First-principles data

Within MS2, CsCdBiBr6 [P312] (remark: doubtful: it includes the strain energy of another functional's geometry) is found to have a ΔH<sub>f</sub> of -1.16 eV/atom.

Within MS-B86bl, C<sub>6</sub>H<sub>2</sub>Cl<sub>4</sub> [P2<sub>1</sub>/c] (remark: doubtful: it includes the strain energy of another functional's geometry) is found to have a ΔH<sub>f</sub> of -0.04 eV/atom.

Si5Ge6C [P3m1] was studied in SOGGA, where its ΔH<sub>f</sub> equals 0.22 eV/atom.

Cd2 Cu2 P1 Sb1 [R3m] was studied in LDA (remark: doubtful: it includes the strain energy of another functional's geometry), where its ΔH<sub>f</sub> equals 0.17 eV/atom.

Within vdW-DF3-opt1, the scandium bismuth selenide Sc<sub>2</sub>BiSe [Pmmn] (remark: doubtful: it includes the strain energy of another functional's geometry) is found to have a ΔH<sub>f</sub> of -1.21 eV/atom.

Within rVV10, C7H3F2N [P21/m] is found to have a ΔH<sub>f</sub> of -0.30 eV/atom.

Within WC, TaGe [F-43m] is found to have a ΔH<sub>f</sub> of 1.08 eV/atom.

Hf5Mn4Cu [P4/mmm] was studied in SOGGA (remark: doubtful: it includes the strain energy of another functional's geometry), where its ΔH<sub>f</sub> equals -0.06 eV/atom.

Within PBEsol, As4 Cd1 Ge1 In2 [I-42m] is found to have a ΔH<sub>f</sub> of -0.13 eV/atom.

YPdAu<sub>4</sub> intermetallic [R3m] was studied in PBEsol, where its ΔH<sub>f</sub> equals -0.54 eV/atom.

Within BLYP+D3, Br2 H4 K3 Rb3 [C2] is found to have a ΔH<sub>f</sub> of -1.03 eV/atom.

NaAgI6 [P-1] was studied in r2SCAN+SOC, where its ΔH<sub>f</sub> equals -0.57 eV/atom.